Formula & Symmetry & System & Functional & Remark & Result \\
\hline
tetragonal Mg$_{14}$InSn & P4/mmm, tetragonal & neutral N interstitial defect (N$_{\mathrm{i}}$), 32-atom cell, from the pure elements & TM & doubtful: it includes the strain energy of another functional's geometry & E$_{f}$ -1.47 eV \\
monoclinic Cd$_{3}$PI$_{3}$ & Pm, monoclinic & - & RS-DDH & - & calculated max. energy gap near E$_{F}$ 2.548 eV; calculated gap between the highest occupied and lowest unoccupied levels 2.548 eV \\
Hf2NiGe2 & C2/m & (010) surface, 3.9 Å film & DFT-LDA & - & density of states within about 0.2 eV of the Fermi energy 0.677 states/eV per atom \\
La3Sb & Pm-3m & (311) surface, 8.9 Å film & r2SCAN meta-GGA & - & surface formation energy 0.84 J m-2 \\
monoclinic Cu$_{2}$ZnSiSTe$_{3}$ & Cm, monoclinic & Zn-site Cd (Cd$_{\mathrm{Zn}}$), 1 in 4 & GGA-PBEsol & - & substitution energy 0.10 eV \\
monoclinic Mg$_{3}$HgZn$_{2}$S$_{6}$ & Cm, monoclinic & Mg-site In (In$_{\mathrm{Mg}}$) (site 2 of 3), 1 in 9 & PBEsol+D3 & - & calculated max. energy gap near E$_{F}$ 1.603 eV; calculated gap between the highest occupied and lowest unoccupied levels 0.000 eV \\
monoclinic silver carbonate & - & - & GGA-PBEsol & - & bulk elastic modulus 66 GPa \\
triclinic Hf$_{4}$TaNbSe$_{6}$Te$_{6}$ & P1, triclinic & - & r2SCAN+D3(BJ) & - & average nearest-neighbor distance around Nb (CN = 6) 2.726 angstrom \\
tetragonal Pb$_{4}$CdS$_{3}$Se$_{2}$(100) slab & I4mm, tetragonal & 6.3 Å film & r2SCAN meta-GGA & - & surface formation energy 0.54 J m-2 \\
tetragonal Sc$_{4}$CoRu$_{3}$C$_{8}$ & I$\bar{4}$2m, tetragonal & - & SevenNet-0 (machine-learned potential) & - & highest Γ-point phonon frequency of the simulation cell 1418 1/cm; energy relative to the composition-weighted average of ScRuC$_{2}$ and ScCoC$_{2}$ in their P4/nmm forms 1.644 meV per atom \\
trigonal NaLiZnO$_{2}$ & P3m1, trigonal & Zn-site Al (Al$_{\mathrm{Zn}}$), 1 in 9 & r2SCAN meta-GGA & - & length of lattice vector a 3.278 angstrom; unit cell dimension c 5.811 angstrom; mean dopant–neighbour distance over the 4 closest atoms 1.794 angstrom; volume change per atom 1.104 % \\
trigonal Ga$_{7}$AlSe$_{5}$S$_{3}$ & P3m1, trigonal & Ga-site Ge (Ge$_{\mathrm{Ga}}$) (site 4 of 7), 1 in 21 & rVV10 & - & calculated gap between the highest occupied and lowest unoccupied levels 0.000 eV \\